Q: What does r2SCAN+D3(BJ)-ATM give for the (11-20) surface of Ti2PdN [P63/mmc] (4.4 Å film)?
A: The work function Φ is 3.67 eV.

Task: estimate the DFT (PBEsol) result for Nb4ReMo [P2/m].
Answer: volume 16.5 Å^3/atom

Q: What does r2SCAN meta-GGA give for a Ti substitutional on vanadium in scheelite scandium orthovanadate (1 in 8)?
A: The a-axis length is 4.868 Å, the unit cell dimension c is 10.59 Å, the avg. dopant–NN distance (4 neighbors) is 1.836 Å and the volumetric strain based on volume per atom is 0.418 %.

Task: estimate the PET-OMat-S (machine-learned potential) result for Sc8P2As2BiSb3 [C2/m].
Answer: volume 22.8 Å^3/atom

Q: What does HSE06 hybrid DFT give for the (100) face of ThAsS [P4/nmm] (7.9 Å film) (remark: doubtful: it includes the strain energy of another functional's geometry)?
A: The surface energy γ is 0.84 J/m².

Task: estimate the r2SCAN+SOC result for the (10-10) face of Ca6PdBi2 [P-62m] (14.5 Å film).
Answer: mean density of states in a window of roughly ±0.2 eV centred on EF 0.554 states/eV per atom

Q: What does vdW-DF-cx give for a Cd substitutional on In in InGa5S6 [P3m1] (1 in 4) (remark: doubtful: the moment doesn't fit the electron count, so bands are partly filled on this k-mesh)?
A: The total spin moment per cell is 0.899 Bohr magnetons and the largest atomic spin magnetic moment is 0.078 Bohr magnetons.

Q: What does r2SCAN meta-GGA give for a Ga substitutional on Pb in TiPdPb [F-43m] (1 in 8)?
A: The calculated ε(lowest unoccupied) − ε(highest occupied) is 0.000 eV.

Task: estimate the MACE-MPA-0 (machine-learned potential) result for RhCu4Ag4 [I4/mmm].
Answer: elastic constant C44 59.37 GPa, highest phonon frequency at q = 0 for the cell used in the calculation 188.6 cm-1, energy of mixing ΔE_mix (reference states: RhCu8 and RhAg8, both in space group I4/mmm) 96.79 meV/atom, Poisson's ratio from the Hill-averaged bulk and shear moduli 0.348, longitudinal sound velocity vl (polycrystalline) 4.140 km/s and transverse sound velocity vt of the polycrystalline aggregate 1.999 km/s

Task: estimate the r2SCAN+D3(BJ) result for a two-dimensional structure of Sb2Te5 [C2/m] (1 layer).
Answer: cleaving energy 0.23 J/m²

Task: estimate the DFT (PBEsol) result for the (100) surface of GaAl2AsSb2 [I-4m2] (8.5 Å film).
Answer: electron affinity (EA) 4.18 eV

Q: What does DFT (PBEsol) give for Ti4PdS8 [I-4m2]?
A: The calculated band-gap energy is 0.00 eV.

Task: estimate the HSE06 hybrid DFT result for Au substituting for Cu in La3Cu2Zn7 [C2/m] (1 in 6).
Answer: ΔE_sub -0.76 eV

Task: estimate the DFT (PBEsol) result for a neutral missing Lu atom in Cs2LuAgCl6 [Fm-3m] (40-atom cell) (remark: doubtful: the moment doesn't fit the electron count, so bands are partly filled on this k-mesh).
Answer: calculated widest gap in the density of states around EF 3.564 eV and calculated ε(lowest unoccupied) − ε(highest occupied) 0.000 eV

Task: estimate the DFT (PBEsol) result for the (100) face of La5P4Sb [C2/m] (18.6 Å film).
Answer: work function Φ 2.84 eV

Q: What does HSE06 hybrid DFT give for the (10-11) face of Rh2ZnSn4 [R-3m] (11.1 Å film) (remark: doubtful)?
A: The mean density of states in a window of roughly ±0.2 eV centred on EF is 0.412 states/eV per atom.